- Mg2FeTaO6 [R3]: PBEsol+SOC (remark: not the ground state; doubtful) theoretical widest gap in the density of states around EF 0.811 eV
- Ag3NO3Se [R3c], Sn substituting for Ag (Sn(Ag)), 1 out of 12: DFT-HSE06 theoretical widest gap in the density of states around EF 2.006 eV, theoretical highest occupied to lowest unoccupied eigenvalue gap 0.000 eV
- wurtzite GaAs [P63mc], Hf substituting for Ga, 6.25% Hf: DFT (LDA) theoretical widest gap in the density of states around EF 0.584 eV, theoretical highest occupied to lowest unoccupied eigenvalue gap 0.000 eV [measured: undoped GaAs (sphalerite, F-43m): band gap 1.43 eV (at Γ)]
- Cd8S2Se5Te [Cm], Cl substituting for S (site 2 of 2), 1 in 4: DFT-HSE06 theoretical widest gap in the density of states around EF 0.970 eV, theoretical highest occupied to lowest unoccupied eigenvalue gap 0.000 eV
- YTeBr [Pmmn], La substituting for Y (La(Y)), 1 out of 8: mBEEF theoretical widest gap in the density of states around EF 1.893 eV, theoretical highest occupied to lowest unoccupied eigenvalue gap 1.893 eV
- seligmannite CuPbAsS3, P substituting for S (P(S)) (site 3 of 4), 1 out of 12: DFT-HSE06 theoretical widest gap in the density of states around EF 1.395 eV, theoretical highest occupied to lowest unoccupied eigenvalue gap 0.000 eV [measured: undoped CuPbAsS3 (orthorhombic, Pmn21): band gap 1.31 eV]
- Li2HgBr4 [P-42m], neutral Br-site vacancy (V(Br)), simulation box of 28 atoms: TPSSh theoretical widest gap in the density of states around EF 1.846 eV, theoretical highest occupied to lowest unoccupied eigenvalue gap 0.898 eV, total spin moment ms of the cell 1 μ_B, maximum local spin moment 0.337 μ_B
- Pb4CdS5 [Immm], neutral Pb antisite on the S site (Pb(S)) (site 1 of 3), simulation box of 30 atoms: DFT-HSE06 theoretical widest gap in the density of states around EF 0.464 eV, theoretical highest occupied to lowest unoccupied eigenvalue gap 0.000 eV
- Cs5Nb2S4Cl9 [Immm], vanadium substituting for Nb, 1 out of 4: HISS theoretical widest gap in the density of states around EF 2.904 eV, theoretical highest occupied to lowest unoccupied eigenvalue gap 2.904 eV
- Al2GeTe [I-42d], Bi substituting for Te (Bi(Te)), 1 out of 10: DFT-r2SCAN theoretical widest gap in the density of states around EF 1.254 eV, theoretical highest occupied to lowest unoccupied eigenvalue gap 0.000 eV
- 2H-barium nickel trioxide, Sb substituting for Ni (Sb(Ni)), 1 out of 12: DFT-HSE06 (remark: doubtful: differences from other cells or methods may come from unequal k-meshes, smearings or other settings) theoretical widest gap in the density of states around EF 1.338 eV, theoretical highest occupied to lowest unoccupied eigenvalue gap 1.252 eV
- MgLa2SiO6 [I4/m], Au substituting for Mg (Au(Mg)), 1 out of 4: DD-PBE0 (remark: doubtful) theoretical widest gap in the density of states around EF 2.689 eV
- Mg2Cd4ZnSe7 [R3m]: DFT-r2SCAN theoretical widest gap in the density of states around EF 1.425 eV, theoretical highest occupied to lowest unoccupied eigenvalue gap 1.425 eV
- Ga6N5P [R3], neutral N-site vacancy (V(N)) (site 3 of 3), simulation box of 24 atoms: DFT-HSE06 theoretical widest gap in the density of states around EF 1.464 eV, theoretical highest occupied to lowest unoccupied eigenvalue gap 0.514 eV, total spin moment ms of the cell 1 μ_B, maximum local spin moment 0.120 μ_B
- zinc-blende cadmium monosulfide, Fe substituting for Cd (Fe(Cd)), 1 out of 16: N12 theoretical widest gap in the density of states around EF 0.788 eV, theoretical highest occupied to lowest unoccupied eigenvalue gap 0.000 eV [measured: undoped CdS (sphalerite, F-43m): band gap 2.4 eV]
- Cd4Hg3Se3Te4 [Cm], neutral Te-site vacancy (V(Te)) (site 3 of 4), simulation box of 42 atoms: DFT-HSE06 theoretical widest gap in the density of states around EF 0.654 eV, theoretical highest occupied to lowest unoccupied eigenvalue gap 0.654 eV
- GaAl5As6 [P-4m2], Si substituting for Ga, 1 in 4: DFT-HSE06 theoretical widest gap in the density of states around EF 1.823 eV, theoretical highest occupied to lowest unoccupied eigenvalue gap 0.000 eV
- ScSe2, Zr substituting for Sc (Zr(Sc)) in a sheet, 1 out of 12: DFT-HSE06 theoretical widest gap in the density of states around EF 1.441 eV, theoretical highest occupied to lowest unoccupied eigenvalue gap 1.441 eV, total spin moment ms of the cell 1 μ_B, maximum local spin moment 0.366 μ_B
- Ba3SiO5 (tribarium silicate) [I4/mcm]: rev-vdW-DF2 theoretical widest gap in the density of states around EF 3.365 eV, theoretical highest occupied to lowest unoccupied eigenvalue gap 3.365 eV
- elpasolite K2NaCuF6: DFT-PBEsol theoretical widest gap in the density of states around EF 4.657 eV, theoretical highest occupied to lowest unoccupied eigenvalue gap 0.889 eV
- Mg2Cd2ZnTe5 [I-4m2], neutral Te vacancy (next to 4 Cd), 50-atom cell: M05 theoretical widest gap in the density of states around EF 2.986 eV, theoretical highest occupied to lowest unoccupied eigenvalue gap 2.986 eV
- Rb3BAs2 [C2/c], Ga substituting for B (Ga(B)), with 25% gallium: DFT-r2SCAN theoretical widest gap in the density of states around EF 1.655 eV, theoretical highest occupied to lowest unoccupied eigenvalue gap 1.655 eV
- ordered ZnS0.25Se0.75 [I-42m]: N12 theoretical widest gap in the density of states around EF 1.636 eV, theoretical highest occupied to lowest unoccupied eigenvalue gap 1.636 eV
- Ti2SnPtS8 [P3m1], neutral Ti-site vacancy (V(Ti)) (site 1 of 2), simulation box of 36 atoms: SOGGA11-X (remark: doubtful: the moment doesn't fit the electron count, so bands are partly filled on this k-mesh) theoretical widest gap in the density of states around EF 0.403 eV, theoretical highest occupied to lowest unoccupied eigenvalue gap 0.000 eV, total spin moment ms of the cell 0.500 μ_B, maximum local spin moment 0.082 μ_B